Computed values

According to DFT-PBEsol, Pd1 Ru1 Ti4 (No. 123) has a lowest optical phonon at the zone centre (negative if imaginary) of 106.0 cm⁻¹. At the DFT-PBEsol level, Co1 Ru2 Sc3 (No. 65) shows a lowest optical phonon at the zone centre (negative if imaginary) of 123.7 cm⁻¹. At the DFT-PBEsol level, Pd1 Pt2 Sn6 (No. 164) shows a lowest optical phonon at the zone centre (negative if imaginary) of 41.60 cm⁻¹. At the rVV10 level, Br1 Po1 Rh1 (No. 12) shows a lowest optical phonon at the zone centre (negative if imaginary) of 59.82 cm⁻¹. At the EAM (force field) level, Co1 Ni3 Pt2 (No. 8) shows a lowest optical phonon at the zone centre (negative if imaginary) of 78.44 cm⁻¹. According to DFT-PBEsol, Ca1 Ir1 O4 (No. 14) has a lowest optical phonon at the zone centre (negative if imaginary) of -31.01 cm⁻¹. At the SevenNet-0 (machine-learned potential) level, Cr1 Rb1 Se2 (No. 164) shows a lowest optical phonon at the zone centre (negative if imaginary) of 60.57 cm⁻¹. According to MACE-MPA-0 (machine-learned potential), Sn5S6 (C2/m) has a lowest optical phonon at the zone centre (negative if imaginary) of 29.69 cm⁻¹. According to PET-OMat-S (machine-learned potential), Pb5 S3 Se2 (No. 12) has a lowest optical phonon at the zone centre (negative if imaginary) of 24.85 cm⁻¹. According to DFT-PBEsol, Ga3 Rh1 Sc3 Si2 (No. 189) has a lowest optical phonon at the zone centre (negative if imaginary) of 138.6 cm⁻¹. According to DFT-PBEsol, MgHg4STe4 (I-4m2) has a lowest optical phonon at the zone centre (negative if imaginary) of 13.92 cm⁻¹. According to DFT-PBEsol, In4 Pd1 (No. 125) has a lowest optical phonon at the zone centre (negative if imaginary) of 42.23 cm⁻¹. At the DFT-PBEsol level, Cs2 F5 Mo1 O1 (No. 107) shows a lowest optical phonon at the zone centre (negative if imaginary) of 40.32 cm⁻¹. According to DFT-r2SCAN, Sc4CoCu3 (P4/mmm) has a lowest optical phonon at the zone centre (negative if imaginary) of 79.82 cm⁻¹. At the MACE-MPA-0 (machine-learned potential) level, Cr1 Mo2 N4 V1 (No. 156) shows a lowest optical phonon at the zone centre (negative if imaginary) of 110.5 cm⁻¹. At the DFT-PBEsol level, Cu1 Ta5 W4 (No. 123) shows a lowest optical phonon at the zone centre (negative if imaginary) of 42.61 cm⁻¹.